Calculated properties

crystal, symmetry, system, functional, remark, isotropic ¹⁷⁷Hf hyperfine coupling a [MHz], axial ¹⁷⁷Hf hyperfine coupling b (A∥ = a + 2b) [MHz]
monoclinic HfO2, P21/c, "interstitial Ni, charge +1, spin 1/2, about Ci symmetry, nucleus: Hf with 7 O at 2.05 to 2.22 Å, 2.93 Å from the atom with the most spin, mean of 2 alike", PBEsol on HSE06 geometries, hardly checked against measurements for such a metal; the isotropic part lacks core polarization, -2.41, -0.09